{"compound": "HgMgTe2", "space_group": "I-42d, tetragonal", "system": "temperature: 300, mass of: Mg, mass: 200.6", "method": "Boltzmann equation in r2SCAN, with Mg's mass set to 200.6", "relative coherence contribution to the lattice thermal conductivity at room temperature (BTE, r2SCAN, one element's mass changed) [%]": 7.22, "4-phonon to total scattering rate ratio τ_4ph⁻¹/τ_tot⁻¹ for heat-carrying modes with one element's mass rescaled (phonon BTE, r2SCAN, 300 K) [%]": 35.4, "phonon mean free path at 50% cumulative lattice thermal conductivity at room temperature (BTE, r2SCAN, one element's mass changed) [nm]": 41.4, "κ_ph,a (300 K, r2SCAN BTE, modified mass for one atomic species) [W/m·K]": 1.13, "b-direction κ_ph at room temperature from the Peierls–Boltzmann equation at the r²SCAN level, with one element assigned a different atomic mass [W/m·K]": 1.13, "κ_ph ∥ c (300 K, phonon BTE, DFT-r2SCAN, modified mass for one element) [W/m·K]": 1.18}
{"compound": "ZnCa2N2", "space_group": "I4/mmm, tetragonal", "system": "temperature: 300, mass of: Zn, mass: 20.0", "method": "Boltzmann equation in r2SCAN, with Zn's mass set to 20", "relative coherence contribution to the lattice thermal conductivity at room temperature (BTE, r2SCAN, one element's mass changed) [%]": 1.76, "4-phonon to total scattering rate ratio τ_4ph⁻¹/τ_tot⁻¹ for heat-carrying modes with one element's mass rescaled (phonon BTE, r2SCAN, 300 K) [%]": 7.0, "phonon mean free path at 50% cumulative lattice thermal conductivity at room temperature (BTE, r2SCAN, one element's mass changed) [nm]": 25.9, "κ_ph,a (300 K, r2SCAN BTE, modified mass for one atomic species) [W/m·K]": 12.98, "b-direction κ_ph at room temperature from the Peierls–Boltzmann equation at the r²SCAN level, with one element assigned a different atomic mass [W/m·K]": 12.98, "κ_ph ∥ c (300 K, phonon BTE, DFT-r2SCAN, modified mass for one element) [W/m·K]": 13.11}
{"compound": "chalcopyrite-type SnZnP2", "system": "temperature: 300, grain: 20, mass of: Sn, mass: 72.6", "method": "Boltzmann equation in r2SCAN, with Sn's mass set to 72.6", "relative coherence contribution to the lattice thermal conductivity at room temperature (BTE, r2SCAN, one element's mass changed) [%]": 0.78, "4-phonon to total scattering rate ratio τ_4ph⁻¹/τ_tot⁻¹ for heat-carrying modes with one element's mass rescaled (phonon BTE, r2SCAN, 300 K) [%]": 11.7, "phonon mean free path at 50% cumulative lattice thermal conductivity at room temperature (BTE, r2SCAN, one element's mass changed) [nm]": 383.3, "κ_ph,a (300 K, r2SCAN BTE, modified mass for one atomic species) [W/m·K]": 37.56, "b-direction κ_ph at room temperature from the Peierls–Boltzmann equation at the r²SCAN level, with one element assigned a different atomic mass [W/m·K]": 37.56, "κ_ph ∥ c (300 K, phonon BTE, DFT-r2SCAN, modified mass for one element) [W/m·K]": 37.36}
{"compound": "Al2MgGeN4", "space_group": "I-42m, tetragonal", "system": "temperature: 300, mass of: Al, mass: 69.7", "method": "Boltzmann equation in r2SCAN, with Al's mass set to 69.7", "relative coherence contribution to the lattice thermal conductivity at room temperature (BTE, r2SCAN, one element's mass changed) [%]": 0.10, "4-phonon to total scattering rate ratio τ_4ph⁻¹/τ_tot⁻¹ for heat-carrying modes with one element's mass rescaled (phonon BTE, r2SCAN, 300 K) [%]": 1.8, "phonon mean free path at 50% cumulative lattice thermal conductivity at room temperature (BTE, r2SCAN, one element's mass changed) [nm]": 275.9, "κ_ph,a (300 K, r2SCAN BTE, modified mass for one atomic species) [W/m·K]": 100.71, "b-direction κ_ph at room temperature from the Peierls–Boltzmann equation at the r²SCAN level, with one element assigned a different atomic mass [W/m·K]": 100.71, "κ_ph ∥ c (300 K, phonon BTE, DFT-r2SCAN, modified mass for one element) [W/m·K]": 100.11}
{"compound": "SrMo2O12P2", "space_group": "P2_1/c, monoclinic", "system": "temperature: 300, mass of: Sr, mass: 137.3", "method": "Boltzmann equation in r2SCAN, with Sr's mass set to 137.3", "relative coherence contribution to the lattice thermal conductivity at room temperature (BTE, r2SCAN, one element's mass changed) [%]": 18.98, "4-phonon to total scattering rate ratio τ_4ph⁻¹/τ_tot⁻¹ for heat-carrying modes with one element's mass rescaled (phonon BTE, r2SCAN, 300 K) [%]": 10.4, "phonon mean free path at 50% cumulative lattice thermal conductivity at room temperature (BTE, r2SCAN, one element's mass changed) [nm]": 6.3, "κ_ph,a (300 K, r2SCAN BTE, modified mass for one atomic species) [W/m·K]": 2.56, "b-direction κ_ph at room temperature from the Peierls–Boltzmann equation at the r²SCAN level, with one element assigned a different atomic mass [W/m·K]": 1.27, "κ_ph ∥ c (300 K, phonon BTE, DFT-r2SCAN, modified mass for one element) [W/m·K]": 1.46}
{"compound": "wurtzite-stannite CdCu2SiS4", "system": "temperature: 300, mass of: Si, mass: 69.7", "method": "Boltzmann equation in r2SCAN, with Si's mass set to 69.7", "relative coherence contribution to the lattice thermal conductivity at room temperature (BTE, r2SCAN, one element's mass changed) [%]": 3.11, "4-phonon to total scattering rate ratio τ_4ph⁻¹/τ_tot⁻¹ for heat-carrying modes with one element's mass rescaled (phonon BTE, r2SCAN, 300 K) [%]": 14.5, "phonon mean free path at 50% cumulative lattice thermal conductivity at room temperature (BTE, r2SCAN, one element's mass changed) [nm]": 135.8, "κ_ph,a (300 K, r2SCAN BTE, modified mass for one atomic species) [W/m·K]": 4.37, "b-direction κ_ph at room temperature from the Peierls–Boltzmann equation at the r²SCAN level, with one element assigned a different atomic mass [W/m·K]": 3.50, "κ_ph ∥ c (300 K, phonon BTE, DFT-r2SCAN, modified mass for one element) [W/m·K]": 4.57}
{"compound": "MgSr2Li4Si2N6", "space_group": "C2/m, monoclinic", "system": "temperature: 300, mass of: Mg, mass: 3.0", "method": "Boltzmann equation in r2SCAN, with Mg's mass set to 3", "relative coherence contribution to the lattice thermal conductivity at room temperature (BTE, r2SCAN, one element's mass changed) [%]": 16.00, "4-phonon to total scattering rate ratio τ_4ph⁻¹/τ_tot⁻¹ for heat-carrying modes with one element's mass rescaled (phonon BTE, r2SCAN, 300 K) [%]": 10.0, "phonon mean free path at 50% cumulative lattice thermal conductivity at room temperature (BTE, r2SCAN, one element's mass changed) [nm]": 15.4, "κ_ph,a (300 K, r2SCAN BTE, modified mass for one atomic species) [W/m·K]": 3.06, "b-direction κ_ph at room temperature from the Peierls–Boltzmann equation at the r²SCAN level, with one element assigned a different atomic mass [W/m·K]": 2.27, "κ_ph ∥ c (300 K, phonon BTE, DFT-r2SCAN, modified mass for one element) [W/m·K]": 3.06}
{"compound": "BaGe2O5", "space_group": "Cmce", "system": "temperature: 300, mass of: Ba, mass: 40.0", "method": "Boltzmann equation in r2SCAN, with Ba's mass set to 40", "relative coherence contribution to the lattice thermal conductivity at room temperature (BTE, r2SCAN, one element's mass changed) [%]": 6.88, "4-phonon to total scattering rate ratio τ_4ph⁻¹/τ_tot⁻¹ for heat-carrying modes with one element's mass rescaled (phonon BTE, r2SCAN, 300 K) [%]": 4.5, "phonon mean free path at 50% cumulative lattice thermal conductivity at room temperature (BTE, r2SCAN, one element's mass changed) [nm]": 25.3, "κ_ph,a (300 K, r2SCAN BTE, modified mass for one atomic species) [W/m·K]": 7.65, "b-direction κ_ph at room temperature from the Peierls–Boltzmann equation at the r²SCAN level, with one element assigned a different atomic mass [W/m·K]": 6.79, "κ_ph ∥ c (300 K, phonon BTE, DFT-r2SCAN, modified mass for one element) [W/m·K]": 2.73}
{"compound": "FeB2", "space_group": "Pnma, orthorhombic", "system": "temperature: 300, mass of: B, mass: 1.0", "method": "Boltzmann equation in r2SCAN, with B's mass set to 1", "relative coherence contribution to the lattice thermal conductivity at room temperature (BTE, r2SCAN, one element's mass changed) [%]": 0.01, "4-phonon to total scattering rate ratio τ_4ph⁻¹/τ_tot⁻¹ for heat-carrying modes with one element's mass rescaled (phonon BTE, r2SCAN, 300 K) [%]": 1.8, "phonon mean free path at 50% cumulative lattice thermal conductivity at room temperature (BTE, r2SCAN, one element's mass changed) [nm]": 575.2, "κ_ph,a (300 K, r2SCAN BTE, modified mass for one atomic species) [W/m·K]": 377.15, "b-direction κ_ph at room temperature from the Peierls–Boltzmann equation at the r²SCAN level, with one element assigned a different atomic mass [W/m·K]": 393.78, "κ_ph ∥ c (300 K, phonon BTE, DFT-r2SCAN, modified mass for one element) [W/m·K]": 370.84}
{"compound": "ErSeI", "space_group": "Pmmn, orthorhombic", "system": "temperature: 300, mass of: Se, mass: 127.6", "method": "Boltzmann equation in r2SCAN+rVV10, with Se's mass set to 127.6", "relative coherence contribution to the lattice thermal conductivity at room temperature (BTE, r2SCAN, one element's mass changed) [%]": 2.25, "4-phonon to total scattering rate ratio τ_4ph⁻¹/τ_tot⁻¹ for heat-carrying modes with one element's mass rescaled (phonon BTE, r2SCAN, 300 K) [%]": 15.1, "phonon mean free path at 50% cumulative lattice thermal conductivity at room temperature (BTE, r2SCAN, one element's mass changed) [nm]": 14.5, "κ_ph,a (300 K, r2SCAN BTE, modified mass for one atomic species) [W/m·K]": 4.18, "b-direction κ_ph at room temperature from the Peierls–Boltzmann equation at the r²SCAN level, with one element assigned a different atomic mass [W/m·K]": 3.52, "κ_ph ∥ c (300 K, phonon BTE, DFT-r2SCAN, modified mass for one element) [W/m·K]": 0.51}
{"compound": "MgBi2O6", "space_group": "P-31m, trigonal", "system": "temperature: 300, mass of: Mg, mass: 40.1", "method": "Boltzmann equation in r2SCAN, with Mg's mass set to 40.1", "relative coherence contribution to the lattice thermal conductivity at room temperature (BTE, r2SCAN, one element's mass changed) [%]": 4.06, "4-phonon to total scattering rate ratio τ_4ph⁻¹/τ_tot⁻¹ for heat-carrying modes with one element's mass rescaled (phonon BTE, r2SCAN, 300 K) [%]": 6.4, "phonon mean free path at 50% cumulative lattice thermal conductivity at room temperature (BTE, r2SCAN, one element's mass changed) [nm]": 30.3, "κ_ph,a (300 K, r2SCAN BTE, modified mass for one atomic species) [W/m·K]": 6.77, "b-direction κ_ph at room temperature from the Peierls–Boltzmann equation at the r²SCAN level, with one element assigned a different atomic mass [W/m·K]": 6.77, "κ_ph ∥ c (300 K, phonon BTE, DFT-r2SCAN, modified mass for one element) [W/m·K]": 4.84}
{"compound": "LaKSe2", "space_group": "R-3m, rhombohedral", "system": "temperature: 300, mass of: K, mass: 132.9", "method": "Boltzmann equation in r2SCAN, with K's mass set to 132.9", "relative coherence contribution to the lattice thermal conductivity at room temperature (BTE, r2SCAN, one element's mass changed) [%]": 2.74, "4-phonon to total scattering rate ratio τ_4ph⁻¹/τ_tot⁻¹ for heat-carrying modes with one element's mass rescaled (phonon BTE, r2SCAN, 300 K) [%]": 11.2, "phonon mean free path at 50% cumulative lattice thermal conductivity at room temperature (BTE, r2SCAN, one element's mass changed) [nm]": 14.9, "κ_ph,a (300 K, r2SCAN BTE, modified mass for one atomic species) [W/m·K]": 2.68, "b-direction κ_ph at room temperature from the Peierls–Boltzmann equation at the r²SCAN level, with one element assigned a different atomic mass [W/m·K]": 2.68, "κ_ph ∥ c (300 K, phonon BTE, DFT-r2SCAN, modified mass for one element) [W/m·K]": 1.37}